First-principles data

Crystal, Space group, Theory, Remark, E_form [eV atom⁻¹]
rhombohedral NbSSe, No. 160, r2SCAN+rVV10, doubtful: it includes the strain energy of another functional's geometry, -1.12
rhombohedral Ta3Ti2V2C7, No. 166, DFT (PBEsol), -, -0.71
rhombohedral GeSb2Se2Te2, No. 166, WC, doubtful: it includes the strain energy of another functional's geometry, -0.02
rhombohedral Ta3Mo3Co7, No. 160, DFT-LDA, -, -0.25
monoclinic HfZrRuN3, No. 11, revTPSS, doubtful: it includes the strain energy of another functional's geometry, -1.12
TaNbC, P-3m1, MACE-MPA-0 (machine-learned potential), -, -0.58
Na2PbO2, P212121, PBE+D3(BJ), doubtful: it includes the strain energy of another functional's geometry, -1.34
trigonal TaSi2C3, No. 156, PET-MAD-S 1.6 (machine-learned potential), -, -0.13
trigonal Hg8S3Se3Te2, No. 156, DFT (PBE), -, -0.14
LiCu6Cd, P4/mmm, LAK, doubtful: it includes the strain energy of another functional's geometry, 0.09
Pb2FeNbO6, P4/mmm, DFT-LDA, -, -2.10
tetragonal Cu2Cd3Sn3O8, No. 99, r2SCAN+D3(BJ), doubtful: it includes the strain energy of another functional's geometry, -0.99